Calculated properties

SnGe3Se2STe (space group Pm) by DFT (PBEsol) (remark: doubtful: it includes the strain energy of another functional's geometry) -> ΔH_mix relative to SnGe3Se3Te (Pm) and SnGe3S3Te (Pm) 4.468 meV per atom